{"formula": "Mg2PtAuGa intermetallic", "sg": "#15", "xc": "HSE06 hybrid DFT", "remark": "doubtful", "mixing energy relative to Mg2Pt2Ga and Mg2Au2Ga in the Immm structure [meV/atom]": -8.491}
{"formula": "cubic AlSb", "measured": "density = 4.26 g/cm³ (cubic, 298 K), a = 6.136 Å (298 K)", "xc": "r2SCAN meta-GGA", "ρ_calc [g cm⁻³]": 4.191, "avg. NN distance r_NN [Å]": 2.675, "length of lattice vector a [Å]": 6.177, "average distance from Al to its 4 nearest neighbors [Å]": 2.675}